[RPBE ΔSCF on r²SCAN+rVV10 geometries] bare RuAl(110), Si atom (in ISi; bonded to I, and to 2 Ru of the surface) of reacted SiI4 (split into ISi (on Ru) and 3 × I (on Ru)), coverage 1.00 per nm² (remark: not checked against measurements; other products may be lower): Si 2p3/2 BE shift from Si with 4 bonded I neighbors in SiI4 vapor (WF of the adsorbate-free surface added) = -4.32 eV
[PBEsol ΔSCF on r²SCAN+rVV10 geometries] clean m-HfO2(-111), Si atom (in SiH3; bonded to 3 H, and to O of the surface) of reacted SiH4 (split into SiH3 (on O) and H (on Hf)), 0.76 nm⁻² coverage (remark: not checked against measurements; other products may be lower): Si 2p3/2 XPS peak shift in binding energy, referenced to Si with 4 bonded H neighbours in SiH4 vapour = -1.33 eV
[HSE06 ΔSCF on r²SCAN+rVV10 geometries] a-SiO2 (4.1 OH/nm²), Si atom (in C3H9Si; bonded to 3 C, and to O of the surface) of the adsorbed product of the step O-H* + SiMe3Cl → O-SiMe3* + HCl, 0.69 nm⁻² coverage (remark: not checked against measurements; one small patch, and a learned potential made the glass; the surface is metastable, as it has a lower form; the product may have lower forms): Si 2p3/2 BE shift referenced to Si attached to 3 C and one Cl in chlorotrimethylsilane vapor = -0.33 eV
[PBEsol ΔSCF on r²SCAN+rVV10 geometries] bare Cu(111) surface, Si atom (in C3H7Cl2Si; bonded to C and 2 Cl, and to 2 Cu of the surface) of reacted Si(nPr)Cl3 (split into C3H7Cl2Si (on Cu) and Cl (on Cu)), 1.14 nm⁻² coverage (remark: not checked against measurements; other products may be lower): core-level Si 2p3/2 binding-energy shift (relative to Si bonded to C and 3 Cl in gaseous Si(nPr)Cl3, after adding the adsorbate-free surface's work function) = -2.94 eV
[r²SCAN ΔSCF on r²SCAN+rVV10 geometries] bare Ru(0001) surface, Si atom (bonded to H and 3 N) of intact adsorbed SiH(NMe2)3, 0.99 nm⁻² coverage (remark: not checked against measurements; at best metastable, as a reacted form is lower): core-level Si 2p3/2 binding-energy shift (relative to Si bonded to H and 3 N in gaseous SiH(NMe2)3, after adding the adsorbate-free surface's work function) = 1.06 eV, initial-state part of the Si 2p3/2 shift (relative to Si bonded to H and 3 N in gaseous SiH(NMe2)3, after adding the adsorbate-free surface's work function) = 3.42 eV, final-state (screening) part of the Si 2p3/2 shift (relative to Si bonded to H and 3 N in gaseous SiH(NMe2)3, after adding the adsorbate-free surface's work function) = -2.36 eV
[r²SCAN ΔSCF on r²SCAN+rVV10 geometries] β-Si3N4(0001) termination carrying 6.0 NH2 + 6.0 NH per nm², Si atom (bonded to 3 Cl and Si) of intact adsorbed Si2Cl6, 0.67 nm⁻² coverage (remark: not checked against measurements): Si 2p3/2 binding energy shift relative to Si bonded to 3 Cl and Si in gas-phase Si2Cl6 = -2.53 eV, initial-state contribution to the Si 2p3/2 core-level shift relative to Si bonded to 3 Cl and Si in gas-phase Si2Cl6 = -1.58 eV, final-state contribution to the Si 2p3/2 core-level shift relative to Si bonded to 3 Cl and Si in gas-phase Si2Cl6 = -0.95 eV
[r²SCAN ΔSCF on r²SCAN+rVV10 geometries] amorphous Al2O3 with 7.2 OH per nm², Si atom (bonded to F and 3 C) of intact adsorbed SiMe3F, coverage 0.90 per nm² (remark: not checked against measurements; one small patch, and a learned potential made the glass; the surface is metastable, as it has a lower form): core-level Si 2p3/2 binding-energy shift (relative to Si bonded to F and 3 C in gaseous SiMe3F) = 0.27 eV, initial-state part of the Si 2p3/2 shift (relative to Si bonded to F and 3 C in gaseous SiMe3F) = 1.10 eV, final-state (screening) part of the Si 2p3/2 shift (relative to Si bonded to F and 3 C in gaseous SiMe3F) = -0.83 eV
[PBEsol ΔSCF on r²SCAN+rVV10 geometries] bare Ir(111) surface, Si atom (in C2H6NSi; bonded to N, and to 3 Ir of the surface) of reacted SiH3(NMe2) (split into C2H6NSi (on Ir) and 3 × H (on Ir)), 0.98 nm⁻² coverage (remark: not checked against measurements; other products may be lower): core-level Si 2p3/2 binding-energy shift (relative to Si bonded to 3 H and N in gaseous SiH3(NMe2), after adding the adsorbate-free surface's work function) = -0.94 eV
[r²SCAN ΔSCF on r²SCAN+rVV10 geometries] bare (100) face of TiN, Si atom (in H9NSi3; bonded to 3 H and N) of reacted trisilylamine (rearranged), 0.86 nm⁻² coverage (remark: not checked against measurements; other products may be lower): Si 2p3/2 XPS chemical shift vs. Si bonded to 3 H and N in the free SiH3(NSi2H6) molecule, corrected by adding the work function of the surface without the adsorbate = -2.53 eV, initial-state part of the Si 2p3/2 shift (relative to Si bonded to 3 H and N in gaseous SiH3(NSi2H6), after adding the adsorbate-free surface's work function) = -0.51 eV, final-state (screening) part of the Si 2p3/2 shift (relative to Si bonded to 3 H and N in gaseous SiH3(NSi2H6), after adding the adsorbate-free surface's work function) = -2.02 eV
[PBEsol ΔSCF on r²SCAN+rVV10 geometries] amorphous InGaZnO4 with 6.9 OH per nm², Si atom (in Cl3Si; bonded to 3 Cl, and to O of the surface) of reacted SiCl4 (split into Cl3Si (on O) and Cl (on Ga)), coverage 0.86 per nm² (remark: not checked against measurements; one small patch, and a learned potential made the glass; the surface is metastable, as it has a lower form; other products may be lower): Si 2p3/2 XPS peak shift in binding energy, referenced to Si with 4 bonded Cl neighbours in SiCl4 vapour = -1.94 eV
[r²SCAN ΔSCF on r²SCAN+rVV10 geometries] Mo(110), with half a layer of O in threefold hollows (2×1), Si atom (in Cl3Si; bonded to 3 Cl, and to O of the surface) of reacted SiCl4 (split into Cl3Si (on O) and Cl (on Mo)), coverage 0.89 per nm² (remark: not checked against measurements; other products may be lower): Si 2p3/2 BE shift from Si with 4 bonded Cl neighbors in SiCl4 vapor (WF of the adsorbate-free surface added) = -1.69 eV, Si 2p3/2 binding-energy shift excluding final-state relaxation, with the pre-adsorption surface work function added (reference: Si bonded to 4 Cl in gas-phase SiCl4) = 0.17 eV, screening contribution ΔE_scr to the Si 2p3/2 XPS shift from Si with 4 Cl nearest neighbours in SiCl4 vapour, after adding the surface's pre-adsorption work function = -1.86 eV
[r²SCAN ΔSCF on r²SCAN+rVV10 geometries] clean CoSi2(111) surface with Si–Co–Si trilayer termination, Si atom (in C6H16NSi; bonded to 2 H and N, and to Co and Si of the surface) of reacted SiH3(NiPr2) (split into C6H16NSi (on Co and Si) and H (on Co and Si)), 0.91 nm⁻² coverage (remark: not checked against measurements; other products may be lower): Si 2p3/2 XPS chemical shift vs. Si bonded to 3 H and N in the free SiH3(NiPr2) molecule, corrected by adding the work function of the surface without the adsorbate = -1.29 eV, initial-state part of the Si 2p3/2 shift (relative to Si bonded to 3 H and N in gaseous SiH3(NiPr2), after adding the adsorbate-free surface's work function) = 1.50 eV, final-state (screening) part of the Si 2p3/2 shift (relative to Si bonded to 3 H and N in gaseous SiH3(NiPr2), after adding the adsorbate-free surface's work function) = -2.79 eV
[RPBE ΔSCF on r²SCAN+rVV10 geometries] bare C54-TiSi2(001), Si atom (bonded to 3 H and N, and to Si and Ti of the surface) of intact adsorbed trisilylamine, coverage 0.64 per nm² (remark: not checked against measurements; the thin slab distorts; the surface is metastable, as it has a lower form; at best metastable, as a reacted form is lower; a bond of the surface opens): Si 2p3/2 XPS chemical shift vs. Si bonded to 3 H and N in the free SiH3(NSi2H6) molecule, corrected by adding the work function of the surface without the adsorbate = -2.84 eV
[HSE06 ΔSCF on r²SCAN+rVV10 geometries] hydrogen-passivated Si(100)-2×1 surface with a single H on every dimer atom, Si atom (in Cl3Si; bonded to 3 Cl, and to Si of the surface) of the adsorbed product of the step Si-H* + SiCl4 → Si-SiCl3* + HCl, 0.85 nm⁻² coverage (remark: not checked against measurements; the product may have lower forms): Si 2p3/2 XPS peak shift in binding energy, referenced to Si with 4 bonded Cl neighbours in SiCl4 vapour = -3.19 eV